Simulation summary

crystal, space group, system, theory, remark, surface formation energy [J m-2], experiment
GaSe (10-10), P63/mmc, 16.3 Å thick layer, r2SCAN meta-GGA, doubtful: it includes the strain energy of another functional's geometry, 0.37, -
wurtzite ZnTe, P63mc, "(11-20) surface, 8.6 Å film", DFT-LDA, doubtful: it includes the strain energy of another functional's geometry, 0.45, "ZnTe (F-43m): surface energy = 0.56 J/m² ((110) face, fracture energy, fracture experiments)"
Sn2S3Se (110), Imm2, 10.5 Å thick layer, PET-OMat-S (machine-learned potential), -, 0.26, -
TaMo4 (0001), R-3m, 18.2 Å thick layer, SCAN, doubtful: it includes the strain energy of another functional's geometry, 3.04, -
D022 TiAl3 (100), -, 3.8 Å thick layer, SevenNet-l3i5 (machine-learned potential), -, 1.50, -
MgSc2Al (110), Fm-3m, 9.7 Å thick layer, DFT (PBEsol), -, 1.39, -
AuAl (100), P21/m, 19.1 Å thick layer, DFT (PBE), -, 1.12, -
face-centered cubic Pt (110), -, 15.2 Å thick layer, MACE-MPA-0 (machine-learned potential), -, 2.07, Pt (Fm-3m): mean surface energy = 2.28 J/m² (at the melting point)
NiZnGaBi (11-20), P3m1, 4.1 Å thick layer, DFT-LDA, -, 0.88, -
LiMoC2 (11-20), R-3m, 7.7 Å thick layer, PET-OMAD-S (machine-learned potential), -, 1.04, -
RuAl2 (110), I4/mmm, 8.9 Å thick layer, r2SCAN meta-GGA, -, 1.94, -
B4 MgO (10-10), -, 5.7 Å thick layer, MACE-MPA-0 (machine-learned potential), -, 1.29, "MgO (phase not stated): surface energy = 1.2 J/m² (single crystal, 77 K, approximate mean effective surface energy to initiate cleavage, pre-cracked and tested at -196 C, double-cantilever beam cleavage)"
TiS (11-20), P-6m2, 6.4 Å thick layer, PW91, doubtful: it includes the strain energy of another functional's geometry, 1.68, -
α-Ta2C (10-10), -, 13.5 Å thick layer, DFT (PBE), -, 3.61, -
Y2O3 (001), P-421c, 5.9 Å thick layer, MACE-MPA-0 (machine-learned potential), -, 1.22, "Y2O3 (cubic, Ia-3): mean surface energy = 1.66 J/m² (surface enthalpy)"
6H-ZnS (10-10), -, 11.1 Å thick layer, r2SCAN meta-GGA, -, 0.90, -
Al6P4SbAs (010), Cm, 17.9 Å thick layer, PET-OMat-S (machine-learned potential), -, 0.88, -
Mo2Ni3P (10-10), P63/mmc, 4.1 Å thick layer, DFT (PBEsol), -, 2.83, -
Zn2SSe, Pmc21, "(010) surface, 13.4 Å film", Stillinger-Weber (force field), -, 0.86, -
In3AlP4 (11-20), P3m1, 10.2 Å thick layer, RPBE, doubtful: it includes the strain energy of another functional's geometry, 0.47, -
ε-Cu3Sn (100), Pmmn, 8.5 Å thick layer, MACE-MPA-0 (machine-learned potential), -, 0.80, -
WMo2 (001), Fmmm, 13.3 Å thick layer, PW91, -, 2.90, -
Hf2Zr2CN3 (11-20), R3m, 8.1 Å thick layer, DFT (PBE), doubtful: it includes the strain energy of another functional's geometry, 2.94, -
TaWN2, P3m1, "(11-20) surface, 9.1 Å film", PET-OMat-S (machine-learned potential), -, 1.03, -
Ta3Mo3N4, P4mm, "(110) surface, 6.5 Å film", r2SCAN meta-GGA, doubtful: it includes the strain energy of another functional's geometry, 2.45, -
NiFe (001), Cccm, 8.7 Å thick layer, EAM (force field), -, 1.83, -
YScInN3 (110), I4mm, 9.5 Å thick layer, DFT (PBE), -, 0.82, -
NaZnP (100), P4/nmm, 6.0 Å thick layer, SevenNet-l3i5+D3(BJ) (machine-learned potential), -, 0.73, -
MgCuO2 (001), I41/amd, 6.8 Å thick layer, MACE-MPA-0 (machine-learned potential), -, 0.28, -
CrAs (010), Pnma, 7.2 Å thick layer, DFT (PBE), -, 1.21, -
zircon (ZrSiO4), -, "(110) slab, 7.0 Å thick layer", DFT (PBEsol), -, 1.28, -
CdZn3O4 (11-20), P3m1, 8.2 Å thick layer, MACE-MPA-0 (machine-learned potential), -, 0.71, -